Simulation summary

clean (-111) surface of monoclinic HfO2, ordered monolayer of the sulfonic acid C18H38O3S (R-SO3H → RSO3* + H*, R = octadecyl, H* on a surface anion)
functional: r²SCAN+rVV10 on rev-vdW-DF2 geometries
remark: this kind of calculation missed its lab check
packing density with the lower energy per molecule (2.29 vs. 4.58): 2.29 molecules/nm²